{"formula": "restructured low-cristobalite SiO2(101) carrying NH2, after uptake of 0.6 HF nm⁻²", "case": "1.63 nm² supercell", "xc": "r2SCAN+rVV10", "remark": "from a provisional projection; the surface is metastable, as it has a lower form", "mean H-N ICOHP (added H bonded to 1 N) [eV]": -8.78, "mean H-N bond order ICOBI (added H bonded to 1 N)": 0.91}
{"formula": "the reaction SiHCl3* → SiCl3* + H* on Ni/Si-terminated NiSi(010) (axes b < a < c)", "xc": "rev-vdW-DF2", "remark": "not checked against measurements", "reaction energy (each species adsorbed separately) [eV]": -0.49}